Computed values

| compound | system | functional | remark | energy with respect to the mean of the two adjacent charge states (positive means this state is never stable) [eV] |
|---|---|---|---|---|
| low-density amorphous structure of InGaZnO4 at 5.24 grams per cubic centimetre | O vacancy (charge +1; the missing O was bonded to 2 In, 1 Ga and 1 Zn; nearest metals Ga at 1.8 Å, Zn at 2.3 Å, In at 2.4 Å, In at 3.1 Å and Ga at 3.7 Å) | hybrid DFT (HSE06) | not checked against measurements; a learned potential made the glass | 1.00 |